Calculated properties

[r²SCAN] YSc2InN4 in Pmm2, +2% biaxial strain in the (001) plane: longest In–neighbour distance in the first coordination sphere = 2.419 Å, ε_zz (z normal to the (001) plane) = -0.983 %
[PBEsol] ordered In0.25Ga0.5Al0.25Sb in Cm, monoclinic, under an applied pressure of 6 GPa: longest In–neighbour distance in the first coordination sphere = 2.721 Å, relative change in volume ΔV/V_0 = -9.251 %
[PBE] In3Sn in Cmmm, orthorhombic, biaxially strained by -0.75% in the (010) plane: longest In–neighbour distance in the first coordination sphere = 3.580 Å, ε_zz (z normal to the (010) plane) = 0.644 %
[PBE] CuIn4 in I4/mmm, tetragonal, uniaxial strain ∥ [001]: +3% (remark: doubtful): longest In–neighbour distance in the first coordination sphere = 3.481 Å
[PBEsol] KInOSe in Pmm2, orthorhombic: longest In–neighbour distance in the first coordination sphere = 2.125 Å
[LDA] InGa4AlN6 in Cm, monoclinic, uniaxial strain ∥ [100]: +1%: longest In–neighbour distance in the first coordination sphere = 2.109 Å, mean strain normal to the load axis = -0.273 %
[PBEsol] ordered In0.8Al0.2Sb in Imm2, orthorhombic, under an applied pressure of 2 GPa: longest In–neighbour distance in the first coordination sphere = 2.791 Å, relative change in volume ΔV/V_0 = -4.065 %
[r²SCAN] In2GaYN4 in Pm, -1% uniaxial strain along [001]: longest In–neighbour distance in the first coordination sphere = 2.181 Å, mean strain normal to the load axis = 0.384 %
[PBEsol] InB2N3 in Cmc21, orthorhombic, biaxially strained by -0.75% in the (100) plane: longest In–neighbour distance in the first coordination sphere = 2.305 Å, ε_zz (z normal to the (100) plane) = 0.303 %
[PBE] YSc3In2N6 in Cm, monoclinic, uniaxial strain ∥ [100]: -0.75%: longest In–neighbour distance in the first coordination sphere = 2.429 Å, mean strain normal to the load axis = 0.212 %
[PBEsol] ordered Al0.625In0.375P0.25As0.25Sb0.5 in Cm, monoclinic, biaxially strained by +0.8% in the (010) plane: longest In–neighbour distance in the first coordination sphere = 2.777 Å, ε_zz (z normal to the (010) plane) = -0.536 %
[PBE] In3AlN4 in C2/m, +1% uniaxial strain along [010]: longest In–neighbour distance in the first coordination sphere = 2.438 Å, mean strain normal to the load axis = -0.225 %
[PBEsol] Zr4Co2In5 in P2/m, monoclinic, biaxially strained by +1.5% in the (001) plane: longest In–neighbour distance in the first coordination sphere = 3.303 Å, ε_zz (z normal to the (001) plane) = -1.074 %
[PBEsol] In3Al3PAs5 in Cm, monoclinic, uniaxial strain ∥ [001]: -3%: longest In–neighbour distance in the first coordination sphere = 2.633 Å, mean strain normal to the load axis = 0.816 %
[PBEsol] In3GaN4 in Pm, -0.8% uniaxial strain along [010]: longest In–neighbour distance in the first coordination sphere = 2.199 Å, mean strain normal to the load axis = 0.243 %
[PBEsol] ScInAlGaN4 in Imma, +1.6% biaxial strain in the (010) plane: longest In–neighbour distance in the first coordination sphere = 2.297 Å, ε_zz (z normal to the (010) plane) = -0.808 %
[PBE] Cd3In2SiO8 in Cm, monoclinic, biaxially strained by -1% in the (100) plane: longest In–neighbour distance in the first coordination sphere = 2.421 Å, ε_zz (z normal to the (100) plane) = 0.885 %
[r²SCAN] InGa3Al2N6 in Cm, monoclinic, uniaxial strain ∥ [010]: +2%: longest In–neighbour distance in the first coordination sphere = 2.134 Å, mean strain normal to the load axis = -0.501 %
[PBEsol] InCuO in Aem2, orthorhombic, uniaxial strain ∥ [100]: -0.5%: longest In–neighbour distance in the first coordination sphere = 2.557 Å, mean strain normal to the load axis = 0.305 %
[PBE] Ca2In2O5 in Ima2, orthorhombic, biaxially strained by +1% in the (001) plane: longest In–neighbour distance in the first coordination sphere = 2.294 Å, ε_zz (z normal to the (001) plane) = -0.694 %
[r²SCAN] InAl5N6 in Cm, monoclinic, biaxially strained by +2.4% in the (100) plane: longest In–neighbour distance in the first coordination sphere = 2.143 Å, ε_zz (z normal to the (100) plane) = -1.756 %
[PBE] YInSc2Al2N6 in C2, monoclinic, uniaxial strain ∥ [010]: +1.6%: longest In–neighbour distance in the first coordination sphere = 2.423 Å, mean strain normal to the load axis = -0.373 %
[r²SCAN] InAuO in Cmme, at 12 GPa: longest In–neighbour distance in the first coordination sphere = 2.232 Å, relative change in volume ΔV/V_0 = -17.28 %
[PBEsol] In4N3As in Pmm2, orthorhombic, under an applied pressure of 20 GPa: longest In–neighbour distance in the first coordination sphere = 2.108 Å, relative change in volume ΔV/V_0 = -13.02 %
[PBEsol] InGaAl4N6 in Cm, monoclinic, biaxially strained by +0.8% in the (100) plane: longest In–neighbour distance in the first coordination sphere = 2.130 Å, ε_zz (z normal to the (100) plane) = -0.624 %
[PBEsol] InGaAlP3 in Cm, monoclinic, uniaxial strain ∥ [010]: +0.5%: longest In–neighbour distance in the first coordination sphere = 2.546 Å, mean strain normal to the load axis = -0.127 %
[PBE] thortveitite-type In2Ge2O7 in C2/m, at 5 GPa: longest In–neighbour distance in the first coordination sphere = 2.225 Å, relative change in volume ΔV/V_0 = -3.630 %
[r²SCAN] ordered In0.5Ga0.5As0.5Sb0.5 in Pmm2, orthorhombic, biaxially strained by -1.5% in the (010) plane: longest In–neighbour distance in the first coordination sphere = 2.764 Å, ε_zz (z normal to the (010) plane) = 0.955 %
[PBE] ordered Sc0.5In0.25Al0.25N in Cmmm, orthorhombic, uniaxial strain ∥ [100]: -2%: longest In–neighbour distance in the first coordination sphere = 2.355 Å, mean strain normal to the load axis = 0.438 %
[r²SCAN+D3(BJ)] ordered In0.5Ga0.5S0.125Se0.875 in Pm, monoclinic, uniaxial strain ∥ [010]: +2.4%: longest In–neighbour distance in the first coordination sphere = 2.617 Å, mean strain normal to the load axis = -0.608 %
[PBE] InGa3PAs3 in Pmm2, +3% uniaxial strain along [010]: longest In–neighbour distance in the first coordination sphere = 2.672 Å, mean strain normal to the load axis = -0.673 %
[PBEsol] Rh2O3(II)-type indium(III) oxide: longest In–neighbour distance in the first coordination sphere = 2.297 Å